Simulation summary

## electron-induced heterolytic dissociation Ir(SiH3)(CO) → Ir(SiH3)⁻ + CO⁺ in the gas phase
r²SCAN-D4//ωB97X-D3(BJ) results
remark: not checked against measurements
thermochemical threshold Eth(0 K): 14.77 eV

## gas-phase dissociative electron attachment e⁻ + GaH2(OtBu) → GaH(OtBu)⁻ + H
r²SCAN-D4//ωB97X-D3(BJ) results
remark: not checked against measurements
thermochemical threshold Eth(0 K): 1.78 eV

## Ta(NH2)2⁺ + NH2⁻ channel in the electron-impact ion-pair dissociation of gas-phase Ta(NH2)3
PBE0-D3(BJ)//ωB97X-D3(BJ) results
remark: not checked against measurements; a ground state's spin is unsure
thermochemical threshold Eth(0 K): 9.91 eV

## gas-phase dissociative ionization e⁻ + HfH(NMe2)2 → Hf(NMe2)2⁺ + H + 2 e⁻
ωB97M-V//ωB97X-D3(BJ) results
remark: not checked against measurements
thermochemical threshold Eth(0 K): 8.82 eV

## gas-phase dissociative ionization e⁻ + GaMe2(OMe) → GaMe2 + OCH3⁺ (rearranged) + 2 e⁻
ωB97M-V//ωB97X-D3(BJ) results
remark: not checked against measurements
thermochemical threshold Eth(0 K): 11.19 eV

## reaction MnI(CO)5(g) + e⁻ → MnI(CO)4(g) + CO⁺(g) + 2e⁻
ωB97M-V//ωB97X-D3(BJ) results
remark: not checked against measurements
thermochemical threshold Eth(0 K): 15.43 eV

## gas-phase dissociative ionization e⁻ + ZnCl2(PMe3) → ZnCl2 + PMe3⁺ + 2 e⁻
ωB97M-V//ωB97X-D3(BJ) results
remark: not checked against measurements
thermochemical threshold Eth(0 K): 8.80 eV

## reaction SeCl(NH2)(g) + e⁻ → SeCl(g) + NH2⁺(g) + 2e⁻
PBE0-D3(BJ)//ωB97X-D3(BJ) results
remark: not checked against measurements
thermochemical threshold Eth(0 K): 13.68 eV